DFT results

transition-state theory on optB88-vdW//r²SCAN+rVV10 predicts that the reaction RuO4 → RuO3* + O* at a full inhibitor layer of thiophene (bound by thiophene → C4H4S*; 2.5 per nm²) on Ru(0001) (clean surface) (lateral cell area 1.57 nm², under 10 Pa of gas) (remark: not checked against measurements; an unconfirmed saddle; with estimated vibrations) has an Arrhenius activation energy referenced to the adsorbed state at 250 °C of 0.53 eV, a log10 of the forward rate constant from the adsorbed state (s⁻¹) at 250 °C of 8.1 and a decadic logarithm of the reaction probability per incident molecule at 250 °C of 0.0.